formula, space group, system, theory, remark, result
SnSi3C (010) surface, "Imm2, orthorhombic", 7.5 Å film, r²SCAN+SOC, -, density of states within about 0.2 eV of the Fermi energy 0.156 states/eV per atom
TaCrB4 (11-20) surface, "P6/mmm, hexagonal", 9.2 Å film, HSE06, -, density of states within about 0.2 eV of the Fermi energy 0.145 states/eV per atom; near-E_F spin polarization 41.89 %
Sc3Zn4Al2 (010) surface, "C2/m, monoclinic", 6.5 Å film, r2SCAN, -, density of states within about 0.2 eV of the Fermi energy 0.737 states/eV per atom
BaPd2InAl, P4/nmm, -, LDA, doubtful, density of states within about 0.2 eV of the Fermi energy 0.600 states/eV per atom
Au2CuSn4 (001) surface, "C2/m, monoclinic", 5.9 Å film, HSE06, -, density of states within about 0.2 eV of the Fermi energy 0.343 states/eV per atom
RuGeSi (001) surface, "P4/nmm, tetragonal", 21.5 Å film, HSE06, -, density of states within about 0.2 eV of the Fermi energy 0.269 states/eV per atom
CaAuAs, P-6m2, -, PBEsol, -, density of states within about 0.2 eV of the Fermi energy 0.294 states/eV per atom; average Fermi velocity 4.628 10⁵ m/s; Hill shear modulus 27.75 GPa; VRH Young's modulus 73.30 GPa; elastic constant C11 152.4 GPa; elastic constant C12 95.53 GPa
HfPt3Pd4, Immm, "(100) surface, 9.8 Å film", r²SCAN+SOC, -, density of states within about 0.2 eV of the Fermi energy 0.876 states/eV per atom
Sc3SiTe2 (010) surface, "C2/m, monoclinic", 12.0 Å film, SG4, -, density of states within about 0.2 eV of the Fermi energy 0.622 states/eV per atom
YGeBi (001) surface, "Cmcm, orthorhombic", 6.2 Å film, PBEsol, doubtful, density of states within about 0.2 eV of the Fermi energy 0.677 states/eV per atom
LaSnO, -, "(100) film, about 10 Å thick (on the ordered crystal's own axes)", r2SCAN, doubtful, density of states within about 0.2 eV of the Fermi energy 0.226 states/eV per atom
Au3Ag5 (100) surface, "I-4m2, tetragonal", 10.2 Å film, r2SCAN, -, density of states within about 0.2 eV of the Fermi energy 0.252 states/eV per atom
Hf3RhCo2Al3, -, "(10-10) film, about 12 Å thick (on the ordered crystal's own axes)", r2SCAN, -, density of states within about 0.2 eV of the Fermi energy 0.707 states/eV per atom
Ta2WMn, -, "(100) surface slab, about 9 Å thick ({110} on the underlying cubic axes), with Fe for the outermost Mn", r2SCAN, -, density of states within about 0.2 eV of the Fermi energy 0.757 states/eV per atom
Ta3Mo2, I4/mmm, "(110) surface, 4.5 Å film", N12, doubtful, density of states within about 0.2 eV of the Fermi energy 1.196 states/eV per atom
Zr4N5 (001) surface, "C2/m, monoclinic", 13.6 Å film, r²SCAN+rVV10, -, density of states within about 0.2 eV of the Fermi energy 0.210 states/eV per atom
YB2C (100) surface, "Pbam, orthorhombic", 10.0 Å film, LDA, -, density of states within about 0.2 eV of the Fermi energy 0.204 states/eV per atom
Pd7In, I4/mmm, -, HSE06, -, density of states within about 0.2 eV of the Fermi energy 0.800 states/eV per atom
Co2Ni3As2, -, "(010) surface slab, about 11 Å thick (on the ordered crystal's own axes), with Ru for the outermost Co", PBEsol, -, density of states within about 0.2 eV of the Fermi energy 1.046 states/eV per atom
W5Mo, C2/m, "(100) surface, 18.9 Å film", r2SCAN, -, density of states within about 0.2 eV of the Fermi energy 0.622 states/eV per atom
CePdCd (10-10) surface, "P-62m, hexagonal", 13.1 Å film, PBEsol, doubtful, density of states within about 0.2 eV of the Fermi energy 2.893 states/eV per atom; near-E_F spin polarization 63.40 %
FePtNi2, I-4m2, "(100) surface, 3.6 Å film", r²SCAN+rVV10, -, density of states within about 0.2 eV of the Fermi energy 0.925 states/eV per atom; near-E_F spin polarization -63.68 %; highest spin moment of any atom 3.390 Bohr magnetons
NaCl-type TmAs, -, -, r2SCAN, -, density of states within about 0.2 eV of the Fermi energy 3.276 states/eV per atom; average Fermi velocity 0.943 10⁵ m/s; near-E_F spin polarization -90.43 %; highest spin moment of any atom 1.631 Bohr magnetons
Ti3Co2Al3 (10-10) surface, "P-62m, hexagonal", 5.8 Å film, HSE06, -, density of states within about 0.2 eV of the Fermi energy 0.691 states/eV per atom